{"compound": "O3TiV", "space_group": "R3c", "system": "on the lattice of CrVO3", "method": "DFT-HSE06", "highest spin moment of any atom [Bohr magnetons]": 1.307}
{"compound": "Bi2I2MnP2", "space_group": "R-3m", "system": "-1% biaxial strain in the (0001) plane", "method": "DFT (LDA)", "highest spin moment of any atom [Bohr magnetons]": 3.941, "strain-induced change in total energy [meV atom⁻¹]": 1.469, "⟨σ_∥⟩ (tension positive) [GPa]": -0.897}
{"compound": "La3O6Ti", "space_group": "P-62m", "method": "HSEsol", "highest spin moment of any atom [Bohr magnetons]": 0.675}
{"compound": "Mg2Ti3NiC", "space_group": "Fd-3m", "method": "DFT-PBE", "highest spin moment of any atom [Bohr magnetons]": 0.000}